{"formula": "gaseous ZnCl2(thf)", "case": "name: dichloro(tetrahydrofuran)zinc", "xc": "PBE0-D3(BJ)//ωB97X-D3(BJ)", "remark": "not checked against measurements", "vertical IE [eV]": 10.18, "adiabatic ionization energy [eV]": 9.62, "adiabatic EA [eV]": 0.60, "VDE of the anion [eV]": 2.00}
{"formula": "one Au adatom on unsupported pentagonal single-layer PdS2", "xc": "HSE06", "remark": "not checked against measurements", "binding energy of the free neutral atom to the sheet (positive if bound) [eV]": 0.54}
{"formula": "Q³ α-cristobalite SiO2(101) surface (4.9 SiOH nm⁻²)", "case": "band of the bend of OH bonded to Si (mixed with the motion of the slab's own bonds; the higher in wavenumber of 2 such; one mode per cell) at the reacting site before the step O-H* + Si(nPr)Cl3 → O-SiCl3* + C3H8, 1.6 nm² surface cell", "xc": "r2SCAN+rVV10", "remark": "not checked against measurements", "integrated IR absorption intensity per cell, polarised along the surface normal [km/mol]": 6.1}
{"formula": "Te-substituted 4H-SiC (P63mc, 6.25% of Si atoms replaced, dopant density 3.0×10²¹ cm⁻³)", "case": "ordered neutral k-site dopants, 4 C neighbors, undoped-host lattice (r2SCAN), site sym. m, w/o SOC", "xc": "r2SCAN", "remark": "not checked against measurements; its carriers are neither clearly free nor bound", "host-core-aligned shift of the valence band maximum (VBM) with doping [eV]": -0.134, "Bloch character retained by the valence band edge [%]": 91, "Te character of the VBM [%]": 2.3}
{"formula": "CH2C(C)CH2* → CH2C(C)CH* + H* on the Al-terminated RuAl(100) surface", "xc": "r2SCAN+rVV10//rev-vdW-DF2", "remark": "not checked against measurements", "reaction energy with each species adsorbed separately [eV]": 1.70}
{"formula": "ZrO2 + 3.12 at.% Y + 3.12 at.% Nb (cation basis), orthorhombic Pbca, antipolar", "case": "zero external stress, random alloy modelled by one Zr30YNbO64 SQS", "xc": "r2SCAN", "remark": "not checked against measurements", "ΔE relative to the polar Pca2_1 phase [meV per formula unit]": -9.8}
{"formula": "amorphous indium gallium zinc oxide with an atomic ratio of In:Ga:Zn = 2:1:1", "case": "In atom (bonded to 5 O; 3.48 Å from the defect) at interstitial H (charge +1; as a hydroxyl; nearest metals Ga at 2.4 Å, In at 2.7 Å, In at 2.8 Å, Ga at 2.9 Å and Zn at 3.0 Å)", "xc": "LAK on r2SCAN geometries", "remark": "such values missed their lab check, which had only other elements; a learned potential made the glass", "nuclear quadrupole interaction constant C_Q(¹¹⁵In) [MHz]": 252}
{"formula": "monoclinic hafnium dioxide", "sg": "P2_1/c", "case": "Cu in an interstitial position, M_tot = 0 μ_B at q = +1, M_tot = 1 μ_B at q = 0", "xc": "HISS", "remark": "one charge is never the lowest (negative U); the host also self-traps holes; such values missed their lab check", "emission FWHM at 0 K for hole capture in charge state 0 [eV]": 0.56}
{"formula": "dissociative electron ionisation of an isolated TaCl3Br2 molecule into TaCl3Br⁺, atomic bromine and 2 outgoing electrons", "xc": "r2SCAN-D4//ωB97X-D3(BJ)", "remark": "not checked against measurements", "0 K thermochemical threshold energy [eV]": 10.04}
{"formula": "single Sb atom on freestanding monolayer 1H-WS2 with one W and three adjacent S atoms removed from the upper face", "case": "adsorption site on approach from below", "xc": "r2SCAN+rVV10", "remark": "this method missed its lab check", "z coordinate relative to the sheet's mid-plane [Å]": -2.18}
{"formula": "wz-Al0.67Sc0.33N:Mg,Ti with 8.33% Mg and 8.33% Ti as percentages of all cation sites", "case": "cell relaxed to zero stress, single Al24Sc16Ti4Mg4N48 SQS, lowest-energy polarization inversion path found with no imposed uniformity, 48 f.u.", "xc": "HSE06 on r2SCAN+rVV10 geometries", "remark": "not checked against measurements", "activation barrier for ferroelectric switching [meV per formula unit]": 20.0}
{"formula": "decomposition of surface-bound CH2CNHCH to surface-bound CH2CNHC and hydrogen adatom on Co(0001)", "xc": "harmonic transition-state theory on RPBE//rev-vdW-DF2", "log10(k1/s⁻¹), forward step, T = 200 °C": 6.7, "log10(k1/s⁻¹), forward step, T = 300 °C": 7.9, "log10(k1/s⁻¹), forward step, T = 400 °C": 8.6, "300 °C reverse rate constant per site at unit coverages, log10(k/s⁻¹)": 7.9}
{"formula": "gas-phase reaction BH2(NHMe) → BH + MeNH2", "xc": "r2SCAN-D4//PBE0-D3(BJ)", "remark": "not checked against measurements; the program warned about an electronic state", "reaction enthalpy ΔHr at T = 298 K [kJ/mol]": 528.9}
{"formula": "rutile TiO2 with 1 Mg for Ti and 1 O vacancy in 8 formula units", "case": "lowest arrangement found, (101) film clamped to the lattice of SnO2, space group P1, the ideal rutile cell's axes", "xc": "PBEsol", "remark": "the same calculation in PBEsol on the r2SCAN+rVV10 structure missed its lab check; for one orientation of the dopants", "ion-clamped dielectric constant in the a direction": 5.55, "high-frequency dielectric constant along b": 5.47, "ε^∞_cc": 6.54}
{"formula": "Ni3Bi2S2", "sg": "C2/m", "case": "r2SCAN structure, axes c < b < a", "xc": "r2SCAN + Boltzmann transport with a constant mean free path", "remark": "this method missed its lab check; the bands' parts of the mean Hall coefficient nearly cancel, so unequal scattering could change even its sign", "direction-averaged initial slope dρ_H/dB of the ordinary Hall resistivity at 295 K (negative if electron-like) [×10⁻¹⁰ m³/C]": 1.15}
{"formula": "clean Cu(111)", "case": "tetrakis(dimethylamido)hafnium adsorbed on a full inhibitor layer of 1,3-dimethylimidazol-2-ylidene (bound by IMe → C5H7N2* + ½ H2; 3.4 per nm²), less one molecule per cell,, surface cell area 1.48 nm²", "xc": "r2SCAN+rVV10", "remark": "not checked against measurements", "molecular adsorption energy (negative if bound) [eV]": -1.08}